DFT results

When C1 Na1 O5 Pu1 (space group #194) (+1.2% equibiaxial strain in (11-20)) is calculated with PBEsol, the a-axis length is 5.055 Å, the cell parameter along the c axis is 9.413 Å, the volumetric mass density is 5.777 g/cc, the mean distance to the closest neighbouring atom is 1.675 Å, the shortest Na–neighbor distance in the first coordination shell is 2.849 Å and the d<sub>max</sub> from Na to its first coordination shell is 2.999 Å.
We ran r2SCAN on SrAu2Ga2 (space group P4/nmm) (at 3 GPa) and found that its a-axis length is 4.452 Å, its cell parameter along the c axis is 10.41 Å, its volumetric mass density is 9.997 g/cc, its mean distance to the closest neighbouring atom is 2.730 Å, its shortest Au–neighbor distance in the first coordination shell is 2.535 Å and its d<sub>max</sub> from Au to its first coordination shell is 2.600 Å.